We ran r²SCAN on hexagonal Y2Fe6Co6P7 (space group P-6) and found that its nearest neighbours (Co–P) is 2.13 Å, its nearest neighbours (Fe–P) is 2.24 Å and its nearest neighbours (Y–P) is 2.82 Å.
When monoclinic Ba7As4O (space group C2/m) is calculated with r²SCAN+rVV10, the elastic constant (C46) is -3.6 GPa.
We ran r²SCAN on Sc6PdAu5 (space group Cmmm) and found that its plasma frequency is 4.71 eV, its rms Fermi velocity is 5.34 ×10⁵ m/s, its resistivity times mean free path is 12.6 ×10⁻¹⁶ Ω m², its lowest plasma frequency is 4.17 eV, its highest plasma frequency is 5.48 eV and its resistivity times mean free path along best axis is 9.90 ×10⁻¹⁶ Ω m².
When rhombohedral Na3Rh3SnO8 (space group R-3m) is calculated with HSE06, the calculated least direct gap is 3.13 eV, the calculated band gap with spin-orbit coupling is 3.14 eV and the calculated least direct gap with spin-orbit coupling is 3.14 eV.
When monoclinic Ba2Ti4O9F2 (space group C2/m) is calculated with r²SCAN, the r2SCAN gap without the coupling is 2.92 eV.
We ran HSE06 on trigonal Cs3Na2LaBr9 (space group P-3m1) and found that its calculated gap of one spin is 5.62 eV.
We ran r²SCAN+rVV10 shifted to the HSE06 gap on monoclinic ordered PtTe0.5Se1.5 (space group C2/m) and found that its refractive index at 589 nm (nearly perpendicular to the bc plane) is 3.14, its refractive index at 589 nm (along b) is 4.94 and its refractive index at 589 nm (at 6° from c) is 4.96.
When monoclinic Zr6C3O2N (space group C2/m) is calculated with r²SCAN, the mean Bader charge (Zr) is 1.93 e, the mean Bader charge (C) is -2.21 e, the mean Bader charge (O) is -1.51 e and the mean Bader charge (N) is -1.95 e.
We ran r²SCAN on KAg2BiF8 (space group P-1) and found that its electron mass (at 9° from the normal to the ac plane) is 6.6 m_e and its electron mass (at 9° from a) is 38 m_e.
We ran HSE06 on orthorhombic CuRh2O6 (space group Pmn21) and found that its calculated least direct gap is 0.83 eV.
When monoclinic Cs2TcF7 (space group C2/c) is calculated with r²SCAN shifted to the HSE06 gap, the refractive index at long wavelengths is 1.60, the electronic permittivity is 2.55, the refractive index at 589 nm is 1.61, the birefringence at long wavelengths is 0.045, the birefringence at 589 nm is 0.048 and the Abbe number is 50.
When tetragonal LiZr2Cd5 (space group I4/mmm) is calculated with r²SCAN, the field gradient Vzz (Li) is 0.01 ×10²¹ V/m², the field gradient Vzz (Zr) is 3.94 ×10²¹ V/m², the field gradient's asymmetry (Zr) is 0.02, the quadrupole coupling size (Zr) is 16.8 MHz and the highest NQR line (Zr) is 5.03 MHz.